χ-WCo3 (-1% [0001] uniaxial strain) was studied in DFT (LDA), where its net magnetization equals 0.09 μB per atom.
V2SiO5 (I41/amd) (-4.5% uniaxial strain along [001], other dimensions held) was studied in DFT-PBEsol, where its net magnetization equals 0.42 μB per atom.